Computed values

We ran rev-vdW-DF2 on CH<sub>2</sub>CHCHCH<sub>2</sub>O* dissociation to CH<sub>2</sub>CHCHCH<sub>2</sub>* + O* at the (111) surface of rhodium and found that its breaking C-O bond distance at the TS is 2.03 Å, its modulus of the imaginary harmonic frequency of the transition structure on a rigid slab is 380 cm^-1, its q<sub>Bader</sub>(ads) at the TS is -0.65 e and its change in forward activation energy on including zero-point energy is -0.08 eV.
We ran rev-vdW-DF2 on the reaction CO* → C* + O* on Mo(110) precovered with 8.9 C per nm² (1.12 nm² cell) (remark: the layer has a lower arrangement that the search missed; the surface itself rearranges; the layer rearranges into a higher form than its reference, and a lower one may exist; may include a further rebuilding of the surface) and found that its breaking C-O bond distance at the TS is 1.82 Å, its modulus of the imaginary harmonic frequency of the transition structure on a rigid slab is 476 cm^-1, its q<sub>Bader</sub>(ads) at the TS is -1.64 e and its change in forward activation energy on including zero-point energy is -0.03 eV.
We ran rev-vdW-DF2 on CCO* dissociation to C2* + O* at the (111) surface of copper and found that its breaking C-O bond distance at the TS is 1.82 Å, its modulus of the imaginary harmonic frequency of the transition structure on a rigid slab is 506 cm^-1, its q<sub>Bader</sub>(ads) at the TS is -1.49 e and its change in forward activation energy on including zero-point energy is -0.10 eV.
When the reaction CH3C(CH2)CHC(CH3)CH2O* → dmpd* + O* on Ru(10-11) (dmpd: 2,4-dimethylpentadienyl) is calculated with rev-vdW-DF2, the breaking C-O bond distance at the TS is 1.85 Å, the modulus of the imaginary harmonic frequency of the transition structure on a rigid slab is 418 cm^-1, the q<sub>Bader</sub>(ads) at the TS is -1.02 e and the change in forward activation energy on including zero-point energy is -0.05 eV.
We ran rev-vdW-DF2 on the reaction COOH* → CO* + OH* on Co/Si-terminated CoSi2(110) (remark: the saddle is mainly another motion than the bond's breaking) and found that its breaking C-O bond distance at the TS is 1.39 Å, its modulus of the imaginary harmonic frequency of the transition structure on a rigid slab is 31 cm^-1, its q<sub>Bader</sub>(ads) at the TS is -0.74 e and its change in forward activation energy on including zero-point energy is -0.05 eV.